Simulation summary

formula & symmetry & functional & result \\
\hline
Ti2NaGe2NOF18 & P2_1, No. 4 & r2SCAN & calculated band gap 3.90 eV \\
Ru7B3 & P63mc & r2SCAN with the coupling to phonons & Sommerfeld coefficient γ in r2SCAN 43.51 mJ/(mol K²) \\